{"compound": "Sc2GaN3", "space_group": "Pmmn", "system": "on the lattice of Sc2AlN3", "method": "B1WC", "calculated band gap [eV]": 1.74}